{"compound": "monoclinic Mo2Mn2CrFe", "space_group": "C2/m, No. 12", "method": "r2SCAN", "remark": "doubtful: the cells may be in different spin or electronic states, so their differences needn't come from the stated change", "energy of mixing ΔE_mix (reference states: Mo2Cr3Fe and Mo2Mn3Fe, both in space group R-3m) [meV atom⁻¹]": 33.88}